HISS gives monoclinic AgAsO3(110) (C2/m) (film thickness 12.2 Å) a VBM depth below vacuum of 7.78 eV.